According to r2SCAN+D3(BJ)-ATM, intermetallic Cu<sub>2</sub>Al (I4<sub>1</sub>/amd) has a volume per atom of 12.2 Å³ per atom.

At the hybrid DFT (HSE06) level, Ag<sub>2</sub>HgGeS<sub>3</sub>Se (Cm) shows a unit-cell edge length a of 8.106 Å, a length of lattice vector b of 7.997 Å, a c of 7.175 Å, a D<sub>calc</sub> of 5.713 g cm⁻³, a mean nearest-neighbour distance of 2.376 Å and a β (conventional cell) of 123.9 degrees.